Simulation summary

HSE06 predicts that BaCaAu₄O₈ (I-4, tetragonal) has an average volume per atom of 14.2 Å^3/atom. r2SCAN predicts that W₂AlSi₃ (P4mm, tetragonal) has an average volume per atom of 13.8 Å^3/atom.